Simulation summary

Within r²SCAN, Hg2Tl2RbCsS4 in P2, no. 3 (remark: doubtful: the cell and its end members may not have kept one structure) is found to have an E_mix (ref. CsTlHgS2 and RbTlHgS2, both P2/c) of 1.504 meV atom⁻¹.